SiHI2* → SiHI* + I* on Mo(111); rev-vdW-DF2 (remark: the saddle is mainly another motion than the bond's breaking; a reactant or product has no intact minimum; further bonds break past the saddle); length of the breaking I-Si bond in the transition state: 2.71 Å; transition-state imaginary-mode wavenumber with immobile slab atoms, sign dropped: 26 1/cm; net adsorbate charge at the transition state from Bader analysis: -0.66 e; change in forward activation energy on including zero-point energy: -0.01 eV
the reaction SiHI2* → SiHI* + I* on Si-terminated hexagonal MoSi2(10-11); rev-vdW-DF2 (remark: the surface itself rearranges); length of the breaking I-Si bond in the transition state: 2.90 Å; transition-state imaginary-mode wavenumber with immobile slab atoms, sign dropped: 84 1/cm; net adsorbate charge at the transition state from Bader analysis: -0.38 e; change in forward activation energy on including zero-point energy: -0.01 eV
*SiHI3 → *SiHI2 + *I on NbSi2(10-12) (Si-terminated); rev-vdW-DF2 (remark: the barrier may be too low, as DFT didn't follow the whole path); length of the breaking I-Si bond in the transition state: 3.15 Å; transition-state imaginary-mode wavenumber with immobile slab atoms, sign dropped: 45 1/cm; net adsorbate charge at the transition state from Bader analysis: -0.72 e; change in forward activation energy on including zero-point energy: -0.02 eV